{"compound": "transition state of the gas-phase abstraction Pt(MeCp)(CH3)3 + CF3 → Pt(cyclo[C(CH2)CHCHCHCH])(CH3)3 + CHF3", "system": "via the spin-doublet route", "method": "ωB97X-D3(BJ)", "C-H distance (breaking bond) [Å]": 1.28, "C-H Mayer bond order (breaking bond)": 0.64, "C-H distance (forming bond) [Å]": 1.43, "C-H Mayer bond order (forming bond)": 0.41}